Simulation summary

According to RPBE on r²SCAN+rVV10 geometries, single Bi atom on free-standing ML 1H-WSe2 with one empty Se column (remark: not checked against measurements) has a barrier to pass through the sheet from where it lands of 3.18 eV. At the ωB97X-D3(BJ) level, gaseous W(C6H6)(CO)3⁻ (doublet, anion of: (benzene)tricarbonyltungsten) shows a Hirshfeld charge on the W atom of 0.10 e, a Hirshfeld charge on the benzene ligand of -0.36 e, a least positive Hirshfeld charge on one carbonyl ligand of -0.26 e, a most positive Hirshfeld charge on one carbonyl ligand of -0.22 e, a Hirshfeld spin population on the W atom of 0.05 and a Hirshfeld spin population on the benzene ligand of 0.86.